First-principles data

In-substituted 3C-SiC (F-43m) at a doping level of 1.8×10²¹ atoms/cm³ (3.7% of C lattice positions), periodic impurity array (q = 0), undoped r2SCAN latt. params., site sym. -43m by r²SCAN (remark: not checked against measurements) -> average distance from In to its nearest neighbors 2.264 angstrom, displacement of the In atom from its ideal lattice site 0.00 angstrom, net magnetisation per impurity atom 0.10 Bohr magnetons, mean nearest-neighbour distance at the substitution site in the pristine host 1.887 angstrom
hydroxylated m-ZrO₂(1̄11) with 4.5 bridging OH/nm², MoCl5 adsorbed on a full inhibitor layer of acetic acid (bound by AcOH + OH* → C2H3O2* + H2O; 4.5 per nm²), surface cell area 1.33 nm² by optB88-vdW//r²SCAN+rVV10 (remark: not checked against measurements) -> adsorption energy of the intact molecule, negative when bound -0.87 eV
gallium oxide in C2/m, β-Ga2O3 structure type with b < c < a and β = 104°, under (010) biaxial tension, equal in-plane strains, zero out-of-plane normal stress by RPBE (remark: the structure may change to another form before the highest stress; past the first instability in r2SCAN) -> in-plane Cauchy stress (σ1 + σ2)/2 under 10% biaxial strain 15.7 GPa, in-plane Cauchy stress (σ1 + σ2)/2 under 11% biaxial strain 15.9 GPa, in-plane Cauchy stress (σ1 + σ2)/2 under 12% biaxial strain 16.2 GPa, in-plane Cauchy stress (σ1 + σ2)/2 under 13.4% biaxial strain 16.6 GPa, in-plane Cauchy stress (σ1 + σ2)/2 under 14% biaxial strain 16.7 GPa, in-plane Cauchy stress (σ1 + σ2)/2 under 14.5% biaxial strain 16.4 GPa
the gas-phase reaction GeMe3(OiPr) → GeMe3(OH) + propene by ωB97M(2)//PBE0-D3(BJ) (remark: not checked against measurements) -> 298 K reaction enthalpy 63.6 kJ mol⁻¹
NbI* + H* → Nb* + HI* on the silicon-terminated (101̄2) surface of NbSi₂ by r²SCAN+rVV10//rev-vdW-DF2 (remark: this method puts whole depositions too far uphill; the surface itself rearranges) -> reaction energy for separately adsorbed reactants and products 2.38 eV
clean RuAl(110), surface Al atom (bonded to 6 Ru and 4 Al; level with the surface's top heavy atom; one of 8 alike) by r²SCAN ΔSCF on r²SCAN+rVV10 geometries (remark: its lab check passed, but had no case like this; its calibration, in a metal, may not carry over) -> Al 2p3/2 core-level binding energy relative to EF (calibrated against one experimental peak) 71.71 eV
wurtzite gallium nitride, vacancy–As complex (Vac_N–As_N), charge 0, spin 1/2, about Cs symmetry, nucleus: Ga with 3 N at 1.95 to 1.97 Å and 1 Ga at 2.61 Å, 3.21 Å from the atom with the most spin by PBEsol on HSE06 geometries -> CQ(⁶⁹Ga) 21.0 MHz, Voronoi spin population of the atom 0.093 electrons
low-density amorphous InGaZnO₄ (5.53 g/cm³), Ga atom (bonded to 4 O; 3.94 Å from the defect) at interstitial H (charge -1; as H on metal; nearest metals In at 1.9 Å, In at 2.0 Å, In at 3.6 Å, In at 3.7 Å and In at 3.7 Å) by r²SCAN (remark: not checked against measurements; a learned potential made the glass; usually not the lowest form at this charge; without the cell's charged background, about 0.2 eV higher per unit of positive charge; with the core hole its sign may differ) -> initial-state Ga 1s binding energy relative to the average for gallium in the defect-free film 0.32 eV, Ga 1s binding energy shift without final-state effects, relative to the same atom in the absence of the defect 0.01 eV